DFT results

Crystal; Space group; System; Theory; Result
Ga1 In1 O3; R32, No. 155; under +3% shear between [0001] and [11̄00]; MACE-MPA-0+D3(BJ) (machine-learned potential); "energy relative to the unstrained structure 2.210 meV atom⁻¹; shear stress τ 2.067 GPa"
ordered LiTa₀.₅Nb₀.₅O₃; R3̄, No. 148; ε_[11̄00] = -1%, uniaxial; PBEsol; "energy relative to the unstrained structure 0.881 meV atom⁻¹; uniaxial normal stress (compression negative) -2.236 GPa"
ordered Sn₀.₂₅Ge₀.₃₇₅Si₀.₃₇₅; Cm, No. 8; ε_[001] = +1.6%, uniaxial; r2SCAN+rVV10; "energy relative to the unstrained structure 1.909 meV atom⁻¹; uniaxial normal stress (compression negative) 1.661 GPa"
Ge1 O6 Si1 Ti1; P2, No. 3; (001) biaxial strain, ε = -3%; PBEsol; "energy relative to the unstrained structure 12.56 meV atom⁻¹; average in-plane normal stress (+ tensile, − compressive) -3.827 GPa"
ordered MoS₁.₅Se₀.₂₅Te₀.₂₅; Pm, No. 6; under +0.75% shear between [010] and [001]; PET-MAD-S 1.6+D3(BJ) (machine-learned potential); "energy relative to the unstrained structure 0.076 meV atom⁻¹; shear stress τ 0.128 GPa"
Al2PAs; R3m; -3% uniaxial strain along [0001]; PBE; "energy relative to the unstrained structure 8.490 meV atom⁻¹; uniaxial normal stress (compression negative) -4.045 GPa"
NaLiTi2O4; C2/m; +2% biaxial strain in the (001) plane, other dimensions held; MACE-MPA-0 (machine-learned potential); "energy relative to the unstrained structure 7.857 meV atom⁻¹; average in-plane normal stress (+ tensile, − compressive) 5.935 GPa"
ordered Si₀.₅Ge₀.₂₅Sn₀.₂₅; R3m, No. 160; under biaxial strain of +3% in the (101̄0) plane, other dimensions fixed; GFN1-xTB (tight binding); "energy relative to the unstrained structure 21.04 meV atom⁻¹; average in-plane normal stress (+ tensile, − compressive) 4.187 GPa"
TaNb5As3P3; Cm; +1.2% shear strain between [010] and [001]; PET-OMat-S (machine-learned potential); "energy relative to the unstrained structure 1.239 meV atom⁻¹; shear stress τ 1.966 GPa"
ordered Sn₀.₅Si₀.₅O₂; P2, No. 3; (001) biaxial strain, ε = +2%; PBEsol; "energy relative to the unstrained structure 1.181 meV atom⁻¹; average in-plane normal stress (+ tensile, − compressive) 0.912 GPa"
Al1 Ga2 N3; R3, No. 146; under biaxial strain of +2.4% in the (0001) plane, other dimensions fixed; PET-OMat-S (machine-learned potential); "energy relative to the unstrained structure 17.66 meV atom⁻¹; average in-plane normal stress (+ tensile, − compressive) 9.792 GPa"
ordered AlSe₀.₅S₀.₅; -; 2D sheet, both in-plane lattice constants changed by +1%; revPBE; "energy relative to the unstrained structure 1.388 meV atom⁻¹; avg. in-plane σ2D (tension > 0) 0.902 N/m"